Calculations on Si5CSn4 [R3m] (-1% biaxial strain in the (11-20) plane) with PET-OMAD-S (machine-learned potential) yield a mean atomic volume of 22.9 Å³/atom.
Calculations on Hf8Pt [I4/mmm] with SevenNet-0 (machine-learned potential) yield a mean atomic volume of 21.0 Å³/atom.
With r2SCAN+D3(BJ), we obtain for AlGa$_{3}$P$_{2}$As$_{2}$ [R3m, no. 160] a theoretical smallest direct gap of 1.518 eV.
Calculations on C$_{5}$H$_{4}$Br$_{2}$OS$_{2}$ [C2/c, no. 15] with SevenNet-0+D3(BJ) (machine-learned potential) yield a bulk modulus B$_{0}$ of 13 GPa.
Calculations on NiAgAl$_{3}$ [Cm, no. 8] with OFR2 yield a near-Fermi-level density of states (DOS, window half-width ≈ 0.2 eV) of 0.294 states/eV per atom.
Calculations on Cu2NiSn [R3m] (at 10 GPa) with r²SCAN yield a near-Fermi-level density of states (DOS, window half-width ≈ 0.2 eV) of 0.376 states/eV per atom.
Calculations on Ta2Co3NiSi6 [R3m] (at 12 GPa) with vdW-DF-C09 yield a near-Fermi-level density of states (DOS, window half-width ≈ 0.4 eV) of 0.342 states/eV per atom.
Calculations on AgAlS$_{2}$ [P3m1, no. 156] with HSE yield a theoretical electronic band gap of 2.86 eV. Experimentally, AgAlS2 (chalcopyrite, I-42d) has a band gap of 3.13 eV.
Calculations on CsAgO2 [Pmmm] with GGA-PBEsol (remark: doubtful) yield a static relative permittivity of 10.2.
With rev-vdW-DF2, we obtain for rock salt CdO a near-Fermi-level density of states (DOS, window half-width ≈ 0.4 eV) of 0.316 states/eV per atom, a polycrystalline shear modulus in the Voigt-Reuss-Hill approximation of 48.28 GPa, a Young's modulus (Voigt–Reuss–Hill average) of 129.6 GPa, an isotropic Poisson ratio (VRH) of 0.342, a v$_{L}$ (polycrystal) of 5.015 km s⁻¹ and a speed of sound (shear waves, polycrystal) of 2.458 km s⁻¹.
Calculations on Ti$_{4}$CoCu$_{3}$ [I4mm, no. 107] (+0.8% biaxial strain in the (001) plane) with r²SCAN yield a unit-cell edge length a of 4.345 Å, a unit cell dimension c of 11.79 Å, a mass density of 6.579 g/cc, an avg. NN distance r$_{NN}$ of 2.532 Å, a distance from cobalt to the closest atom in its first coordination shell of 2.506 Å and a maximum first-shell Co–neighbour separation r$_{max}$ of 3.077 Å.
With SevenNet-0 (machine-learned potential), we obtain for Ni$_{12}$MgSi$_{3}$ [P4/mmm, no. 123] (remark: without LO-TO splitting) a highest phonon wavenumber at q = 0 (without LO–TO splitting) of 292 cm-1.
With HSE, we obtain for Mg2Sc3GaO8 [R-3m] (remark: doubtful: it includes the strain energy of another functional's geometry) a ΔH$_{f}$ of -3.15 eV atom⁻¹.
With r²SCAN, we obtain for Mg2RhAl [P63/mmc] a mean atomic volume of 17.5 Å³/atom.
With GFN1-xTB (tight binding), we obtain for gamma-Si3N4 [Fd-3m] (+1.5% biaxial strain in the (111) plane) a strain energy E$_{s}$ of 7.131 meV/atom and an average in-plane stress (σ$_{xx}$ + σ$_{yy}$)/2 (tensile > 0) of 8.211 GPa.
With r²SCAN, we obtain for Ag$_{2}$SnSTe$_{2}$ [P3m1, no. 156] a near-Fermi-level density of states (DOS, window half-width ≈ 0.2 eV) of 0.596 states/eV per atom.
With GGA-PBEsol, we obtain for NbCu$_{7}$ [Fm$\bar{3}$m, no. 225] (+1.6% biaxial strain in the (001) plane, other dimensions held) (remark: doubtful) a net magnetization of 0.20 μ_B/atom.
Calculations on Au$_{2}$Al$_{3}$Zn [Pn$\bar{3}$m, no. 224] with r²SCAN (remark: doubtful) yield a near-Fermi-level density of states (DOS, window half-width ≈ 0.4 eV) of 0.339 states/eV per atom.
With PBEsol+DMFT, we obtain for Ca2YRuO6 [C2/m] (on the lattice of Ca2ScRuO6) a largest local d moment surviving at long times in the paramagnet of 2.356 Bohr magnetons and a maximum instantaneous local moment of a d shell of 2.664 Bohr magnetons.
Calculations on KBe$_{2}$BO$_{3}$Cl$_{2}$ [R32, no. 155] with GGA-PBEsol yield a ΔH$_{f}$ of -2.39 eV atom⁻¹.
Calculations on OsIn3 [P42/mnm] with WC yield a theoretical smallest direct gap of 0.642 eV.
Calculations on CuBGe$_{4}$N$_{4}$ [P$\bar{4}$3m, no. 215] with GGA-PBEsol yield a harmonic mean of the directional hole effective masses of 0.911 m₀.
Calculations on WMoCo$_{8}$Al$_{2}$ [P3m1, no. 156] with SevenNet-l3i5 (machine-learned potential) yield a mean atomic volume of 12.1 Å³/atom.
Calculations on YRu$_{2}$Cd$_{3}$ [P6/mmm, no. 191] with r²SCAN yield a mean atomic volume of 19.9 Å³/atom.